Q: What does HSE06 on r2SCAN geometries give for zinc-doped P6₃mc GaN with 2.08% substitution on the gallium sublattice (9.2×10²⁰ dopant atoms/cm³) (periodic neutral impurities, r2SCAN lattice of the undoped host, spin-orbit coupling neglected) (remark: not checked against measurements)?
A: The Fermi level below the valence band edge (undoped host with as many holes in rigid bands) is 0.138 eV and the density of states at the Fermi level (undoped host with as many holes in rigid bands) is 1e+22 per eV per cm³.

Task: estimate the LAK on r2SCAN geometries result for C-substituted GaAs (F-43m, 1.56% C occupancy on the As site, 3.4×10²⁰ cm⁻³) (periodic neutral impurities, r2SCAN lattice of the undoped host, spin-orbit coupling neglected) (remark: not checked against measurements).
Answer: Fermi level below the valence band edge (undoped host with as many holes in rigid bands) 0.141 eV and density of states at the Fermi level (undoped host with as many holes in rigid bands) 3.7e+21 per eV per cm³

Q: What does LAK on r2SCAN geometries give for Si-substituted InP (F-43m, 3.12% Si occupancy on the P site, 6.1×10²⁰ cm⁻³) (periodically repeated neutral impurity, at the pure host's r2SCAN+rVV10 lattice constants, SOC not included) (remark: not checked against measurements)?
A: The Fermi level below the valence band edge (undoped host with as many holes in jellium) is 0.165 eV.

Q: What does LAK on r2SCAN geometries give for crystalline germanium (Fd-3m) with 6.8×10²⁰ cm⁻³ of boron impurities occupying 1.56% of the lattice sites (regularly spaced neutral dopants, constrained to the pristine r2SCAN cell, no SO coupling, CBM assigned to the L point) (remark: not checked against measurements)?
A: The Fermi level below the valence band edge (undoped host with as many holes in jellium) is 0.321 eV.

Q: What does r²SCAN give for In-substituted SiGe (F-43m, 3.7% In occupancy on the Si site, 8.7×10²⁰ cm⁻³) (ordered-alloy model without spin-orbit coupling, periodic arrangement of neutral dopant atoms, undoped bulk r2SCAN cell dimensions) (remark: not checked against measurements; the Fermi level is uncertain)?
A: The Fermi level below the valence band edge is 0.323 eV and the Fermi level below the conduction band edge is 0.909 eV.

Task: estimate the LAK on r2SCAN geometries result for Cd-substituted InP (F-43m, 3.7% Cd occupancy on the In site, 7.3×10²⁰ cm⁻³) (periodically repeated neutral impurity, at the pure host's r2SCAN+rVV10 lattice constants, SOC not included) (remark: not checked against measurements).
Answer: Fermi level below the valence band edge (undoped host with as many holes in rigid bands) 0.185 eV and density of states at the Fermi level (undoped host with as many holes in rigid bands) 6e+21 per eV per cm³

Q: What does r²SCAN give for 4H-SiC (P63mc) with Ga on 2.78% of the Si sites (1.3×10²¹ cm⁻³) (periodic array of neutral dopants, site beside 4 C (hexagonal), at the undoped r2SCAN lattice, site symmetry 3m, no spin-orbit coupling) (remark: not checked against measurements; another form is close in energy, and other methods may prefer it)?
A: The Fermi level below the valence band edge is 0.164 eV and the Fermi level below the conduction band edge is 2.708 eV.

Task: estimate the HSE06 on r2SCAN geometries result for Si3Ge (P-4m2) with B on 12.5% of the Ge sites (1.5×10²¹ cm⁻³) (ordered alloy, periodic array of neutral dopants, at the undoped r2SCAN lattice, no spin-orbit coupling) (remark: not checked against measurements).
Answer: Fermi level below the valence band edge 0.414 eV and Fermi level below the conduction band edge 1.292 eV